With r2SCAN, we obtain for Cu<sub>2</sub>CdO<sub>4</sub> (I4<sub>1</sub>/a) an electron effective mass of 1.65 m0.

With AK13, we obtain for C<sub>7</sub>H<sub>6</sub>N<sub>4</sub>Te<sub>3</sub> (P-1) (remark: doubtful) an electron effective mass of 1.79 m0.

With LDA, we obtain for magnesium zirconate (P4mm) an electron effective mass of 0.41 m0.

With HSE06+D3(BJ), we obtain for C2N2S (Pbca) an electron effective mass of 1.54 m0.

Calculations on C<sub>18</sub>H<sub>10</sub>Cl<sub>2</sub>O<sub>2</sub>Te<sub>2</sub> (P2<sub>1</sub>/c) with r2SCAN+D4 yield an electron effective mass of 2.60 m0.

With HLE16, we obtain for ZrTi<sub>2</sub>Pt<sub>3</sub>Si<sub>3</sub> (P3m1) an electron effective mass of 0.46 m0.

With PBEsol, we obtain for BaScGeF (P4/nmm) an electron effective mass of 2.31 m0.

Calculations on β-tridymite SiO2 (P63/mmc) with GLLB-SC yield an electron effective mass of 0.62 m0. In the lab, SiO2 (amorphous) shows an electron mass of 0.5 m_e (film, tunnelling effective mass, thermally grown thin oxide, Fowler-Nordheim tunnelling).

Calculations on C<sub>14</sub>H<sub>14</sub>N<sub>4</sub>O<sub>4</sub> (P-1) with r2SCAN+rVV10 (remark: doubtful) yield an electron effective mass of 3.46 m0.

With GLLB-SC, we obtain for Zn<sub>8</sub>SeTe<sub>7</sub> (Pmm2) an electron effective mass of 0.11 m0.

With LDA+U, we obtain for BaAl2Ti2O8 (P-3) (remark: doubtful) an electron effective mass of 0.67 m0.

With PBEsol, we obtain for PbTaNbV<sub>2</sub>O<sub>11</sub> (R3m) ((0001) plane strained biaxially by +2%, remaining dimensions unchanged) an electron effective mass of 0.92 m0.

With r2SCAN-L, we obtain for Li<sub>7</sub>TaO<sub>6</sub> (R3) ((10-10) plane strained biaxially by +1%, remaining dimensions unchanged) (remark: doubtful) an electron effective mass of 2.68 m0.

With PBEsol, we obtain for LuCuO<sub>3</sub> (Pbcm) an electron effective mass of 3.38 m0.

Calculations on yttrium bromide (Pmmn) with r2SCAN yield an electron effective mass of 0.88 m0.

With r2SCAN, we obtain for NbVO<sub>5</sub> (P4/nmm) (+2% strain applied along the [001] axis) (remark: doubtful) an electron effective mass of 0.98 m0.

Calculations on Rb<sub>2</sub>MnI<sub>4</sub> (I4/mmm) with PBEsol (remark: not the ground state) yield an electron effective mass of 0.86 m0.

Calculations on Na<sub>2</sub>PbSiSe<sub>4</sub> (I-42m) with rVV10 yield an electron effective mass of 0.46 m0.

With HSE06+D3(BJ), we obtain for C<sub>4</sub>H<sub>7</sub>I<sub>2</sub>NS<sub>2</sub> (Cc) (under 5 GPa pressure) (remark: doubtful) an electron effective mass of 3.06 m0.

With WC, we obtain for Cs<sub>2</sub>TlCl<sub>5</sub> (I4mm) (+1.5% strain applied along the [110] axis) an electron effective mass of 0.74 m0.

Calculations on MgSnPBi (I2<sub>1</sub>2<sub>1</sub>2<sub>1</sub>) with HSE06 yield an electron effective mass of 0.06 m0.

Calculations on C<sub>14</sub>Cl<sub>8</sub>S<sub>2</sub> (P2<sub>1</sub>/c) with LDA yield an electron effective mass of 1.35 m0.

With vdW-DF2, we obtain for calcite-type magnesium carbonate an electron effective mass of 1.23 m0.

With HSE06, we obtain for Al<sub>4</sub>P<sub>3</sub>Bi (I-42m) an electron effective mass of 0.25 m0.